(001)-oriented Hf2Sb surface (space group I4/mmm, #139), film thickness 4.7 Å by HSE06 => computed band gap 0.00 eV